DFT results

| formula | space group | case | method | E_form [eV] |
|---|---|---|---|---|
| monoclinic rubidium carbodiimide | C2/m, No. 12 | neutral interstitial Rb (Rb_i), 35-atom simulation cell, with respect to the elemental phases | r2SCAN | 3.1 |